Simulation summary

| Formula | Space group | Case | Method | Lattice constant a [Å] | Lattice constant b [Å] | Lattice constant c [Å] | Mean distance from the doped site to its 15 nearest neighbours [Å] | Change in volume per atom [%] |
|---|---|---|---|---|---|---|---|---|
| AlZrHf | Ima2 | W_Zr, 12.5% W doping | DFT-LDA | 5.223 | 6.607 | 6.605 | 3.146 | -2.037 |